First-principles data

| Compound | Symmetry | System | Functional | Remark | Formation energy from the elements [eV/atom] |
|---|---|---|---|---|---|
| ordered NaMg₀.₅Hg₀.₅F₃ | R3, no. 146 | R3-ordered, unlike-pair fraction 50% | GGA-PBEsol | - | -2.57 |
| ScCuO₃ | R3̄c, no. 167 | - | GGA-PBEsol | - | -1.90 |
| Cu₅SnGe | P4/mmm, no. 123 | - | TM | doubtful: it includes the strain energy of another functional's geometry | 0.02 |
| Rb₂TiBr₅ | P4/mmm, no. 123 | - | GGA-PBEsol | - | -1.64 |
| KO₂I | C2/c, no. 15 | - | AM05 | doubtful: it includes the strain energy of another functional's geometry | -0.78 |
| ordered PbS₀.₁Se₀.₁Te₀.₈ | C2/m, no. 12 | - | SOGGA11 | doubtful: it includes the strain energy of another functional's geometry | -0.46 |
| In2Al3Ga3P6Sb2 | Cm | - | r²SCAN | - | -0.39 |
| ordered InSnSb₀.₂₅As₀.₇₅ | P4̄3m, no. 215 | - | r²SCAN+rVV10 | doubtful: it includes the strain energy of another functional's geometry | 0.23 |